First-principles data

MoRhCu [Imm2]; DFT (r2SCAN); field gradient Vzz (Cu) 1.32 ×10²¹ V/m²; field gradient's asymmetry (Cu) 0.42; quadrupole coupling size (Cu) 7.03 MHz; highest NQR line (Cu) 3.62 MHz
BaPr2Sc2O7 [P42/mnm]; DFT (r2SCAN); bulk over shear modulus 1.95; longitudinal sound speed 6.41 km/s; transverse sound speed 3.54 km/s; mean sound speed 3.94 km/s; Debye temperature 482 K; minimum lattice thermal conductivity 1.3 W/(m K)
SrMnF4 [I41/a]; hybrid DFT (HSE06); computed band gap 5.81 eV
UFeB4 [Pbam]; DFT (r2SCAN); plasma frequency 2.16 eV; rms Fermi velocity 1.82 ×10⁵ m/s; resistivity times mean free path 21.1 ×10⁻¹⁶ Ω m²; lowest plasma frequency 1.88 eV; highest plasma frequency 2.57 eV; resistivity times mean free path along best axis 13.6 ×10⁻¹⁶ Ω m²
In2AlF6 [C2/m]; DFT (r2SCAN); nearest neighbours (Al–F) 1.79 Å; nearest neighbours (In–F) 2.11 Å
BaSrCr2O8 [R-3]; DFT (r2SCAN); field gradient Vzz (Ba) -10.7 ×10²¹ V/m²; field gradient's asymmetry (Ba) 0.00; quadrupole coupling size (Ba) 60.8 MHz; highest NQR line (Ba) 30.4 MHz; field gradient Vzz (Sr) -0.196 ×10²¹ V/m²; field gradient's asymmetry (Sr) 0.00
AlSBr [Pca21]; r2SCAN+rVV10; electrons per atom (filled shells, Al 3p) 1.6; electrons per atom (filled shells, S 3p) 4.7; band centre from the valence band top (filled shells, S 3p) -2.67 eV; electrons per atom (filled shells, Br 4p) 5.4; band centre from the valence band top (filled shells, Br 4p) -1.19 eV
Ir2FeGa [I4/mmm]; DFT (r2SCAN); magnetisation 0.98 T; spin polarisation at Fermi level -45 %
Hf2Mn3Fe [R-3m]; DFT (r2SCAN); shear modulus 76.9 GPa; Young's modulus 186 GPa; Poisson ratio 0.21; density 10.5 g/cm³; hydrostatic bulk modulus 106 GPa; universal anisotropy index 0.09
nickel tantalate (NiTa2O6) [P321]; r2SCAN+U; bulk modulus 226 GPa
Sc3RhIn2GaGe2 [Amm2]; DFT (r2SCAN); electrons per atom (filled shells, In 5p) 2.3; band centre from the Fermi level (filled shells, In 5p) -3.93 eV; electrons per atom (filled shells, Ga 4s) 1.1; band centre from the Fermi level (filled shells, Ga 4s) -7.41 eV; electrons per atom (filled shells, Ga 4p) 2.3; band centre from the Fermi level (filled shells, Ga 4p) -4.03 eV
Ba2Cu3Au [Fmmm]; DFT (r2SCAN); unscreened plasma energy of free electrons 3.74 eV; least unscreened plasma energy over polarisations 3.36 eV; lowest plasmon 6.79 eV; plasmonic quality −ε1/ε2 at 633 nm 0.31; sunlight absorbed by an opaque piece 46 %; daylight through a 10 nm film 38 %